{"compound": "ordered V3Sn0.5Ge0.5", "space_group": "Pm-3, #200", "method": "RPA@r2SCAN", "mixing enthalpy with respect to Pm-3n V3Sn and Pm-3n V3Ge [meV atom⁻¹]": 19.30}